First-principles data

Decohesion at a (100) layer of interstitial nitrogen atoms in Cu in Fm-3m, cubic (N coverage 3.92 atoms nm⁻² or 1 per 4 primitive 1×1 cells, no net cell charge, cleavage through a 1.79 Å interlayer gap) was studied in r2SCAN (remark: not checked against measurements), where its change in relaxed work of separation per N atom (bulk-to-surface segregation energy, negative if embrittling) equals -1.67 eV, its relative change in relaxed W_sep vs. the pure crystal equals -30.1 % and its energy per unit cross-sectional area to cleave into two relaxed surfaces equals 2.43 J m⁻².